Simulation summary

ordered In0.6Ga0.4P0.4As0.6 in Cm, neutral phosphorus-on-arsenic antisite (P_As) (next to 3 Ga and 1 In), 30-atom cell, chemical potentials of the pure elements / MACE-MPA-0 (machine-learned potential) / defect formation energy 0.00 eV
Ni2Co5 in C2/m / HSE06 / near-Fermi-level density of states (DOS, window half-width ≈ 0.2 eV) 0.354 states/eV per atom / spin polarisation in the vicinity of the Fermi level -46.08 % / largest local magnetic moment (spin contribution) 2.117 μB
(11-20)-oriented Pd2Co3Fe surface in P-3m1, 7.8 Å thick film / r²SCAN / magnetic moment per atom 1.60 μ_B/atom
(001)-oriented RuMgO4 surface in P2/c, 10.1 Å thick film / BEEF-vdW / calculated band-gap energy 0.00 eV
(010)-oriented CrLaS3 surface in Pnma, 7.5 Å thick film / GGA-PBEsol / largest local magnetic moment (spin contribution) 2.665 μB
GdNbO4 in C2/c / HSE06 (remark: doubtful: it includes the strain energy of another functional's geometry) / formation energy per atom -3.24 eV atom⁻¹
Nb2CN in Cmc21, B substituting for N, 1 in 8 / PET-OMat-S (machine-learned potential) / substitution energy 3.48 eV
(010)-oriented Mo2WTa surface in Immm, 6.7 Å thick film / HSE06 / work function φ 4.80 eV
(110)-oriented Sn2Pd5 surface in Ibam, 11.5 Å thick film / r2SCAN+D3(BJ)-ATM / work function φ 4.65 eV
NbZrCN in P3m1, oxygen at the nitrogen position (O_N), O doping level: 25% / r²SCAN / near-Fermi-level density of states (DOS, window half-width ≈ 0.4 eV) 0.302 states/eV per atom
Al2YbGe2 in P-3m1 / GGA-PBEsol / formation energy per atom -0.44 eV atom⁻¹
(11-20)-oriented ordered SrMg0.5Zn0.5 surface in R3m, 7.1 Å thick film / r²SCAN / mean nearest-neighbour distance 3.036 angstrom / distance between the top and bottom atomic planes of the slab 5.057 angstrom / minimum distance between any two atoms 2.636 angstrom
(10-11)-oriented ReSc6O12 surface in R-3, 11.7 Å thick film / vdW-DF-cx / ionization potential (IP) 4.42 eV
(110)-oriented AlNiCoNb surface in F-43m, 6.3 Å thick film / GGA-PBEsol / surface energy per unit area 2.10 J/m2
(110)-oriented trichromium dicarbide surface in Cmcm, 10.7 Å thick film / HSE06 (remark: doubtful: it includes the strain energy of another functional's geometry) / surface energy per unit area 3.01 J/m2
ordered FrBr0.8I0.2 in Immm / HSE06 / calculated band-gap energy 4.45 eV
AlCuTi2 in P3m1, neutral missing titanium atom (v_Ti) (site 4 of 4), simulation box of 32 atoms / r²SCAN / average nearest-neighbor outward relaxation at the defect site -0.095 angstrom / largest atomic shift in the host crystal 0.623 angstrom
(100)-oriented Co4ScSb2 surface in P42/mnm, 7.3 Å thick film / MACE-MPA-0 (machine-learned potential) / surface energy per unit area 1.15 J/m2
PdPt2Fe8Mn in Pm, neutral iron-on-platinum antisite (Fe_Pt) (next to 11 Fe and 1 Mn), simulation box of 24 atoms / HSE06 (remark: not the ground state) / near-Fermi-level density of states (DOS, window half-width ≈ 0.4 eV) 0.345 states/eV per atom / spin polarisation in the vicinity of the Fermi level -50.54 % / net spin magnetic moment per cell 61.6 μB / largest local magnetic moment (spin contribution) 4.009 μB
rubidium silver bismuth chloride in I4/m / r2SCAN+D3(BJ)-ATM / atomic volume 29.7 Å³ per atom
(110)-oriented ordered Ta0.8Nb0.2Mo surface in P4/mmm, 6.8 Å thick film / HSE06 (remark: doubtful) / near-Fermi-level density of states (DOS, window half-width ≈ 0.2 eV) 0.800 states/eV per atom
BiCu2Pd9 in P4/mmm, platinum at the palladium position (Pt_Pd) (site 2 of 4), 1/18 substitution / r²SCAN / near-Fermi-level density of states (DOS, window half-width ≈ 0.4 eV) 0.785 states/eV per atom
Co2Sn3 in P63/mmc, (0001) surface, 6.3 Å film / r²SCAN (remark: doubtful) / near-Fermi-level density of states (DOS, window half-width ≈ 0.2 eV) 0.591 states/eV per atom
Ni2Cu2IrTa in Imm2 / LAK / near-Fermi-level density of states (DOS, window half-width ≈ 0.4 eV) 0.694 states/eV per atom
BiGaNi2Ti2 in I-42d / GGA-PBEsol / atomic volume 16.4 Å³ per atom
MgPt6Bi in P4/mmm, neutral Pt vacancy (next to 4 Mg and 8 Pt), 32-atom cell / HSE06 / near-Fermi-level density of states (DOS, window half-width ≈ 0.4 eV) 0.375 states/eV per atom
Ti4Pt5Zn in P4/mmm, (101) surface, 11.1 Å film / r²SCAN / near-Fermi-level density of states (DOS, window half-width ≈ 0.2 eV) 0.745 states/eV per atom
(110)-oriented Cr4N surface in Fdd2, 9.4 Å thick film / MACE-MPA-0 (machine-learned potential) / surface energy per unit area 2.79 J/m2
AuInAs2 in C2/m / MACE-MPA-0 (machine-learned potential) / atomic volume 23.3 Å³ per atom
VSnS2Se2 in Cm, Sb substituting for Se (next to 1 Sn and 2 V), 1 in 12 / PBEsol+DMFT / largest lasting magnetic moment of any d shell in the paramagnetic regime 1.742 μB / instantaneous d-shell moment (maximum over sites) 2.326 μB
Al2Ta3C in P4132, chlorine at the carbon position (Cl_C), 1/4 substitution / HSE06 (remark: doubtful: it includes the strain energy of another functional's geometry) / substitution energy 3.36 eV
tricalcium divanadate in C2/m, potassium at the calcium position (K_Ca) (site 1 of 2), K doping level: 8.33% / r²SCAN / largest local magnetic moment (spin contribution) 0.078 μB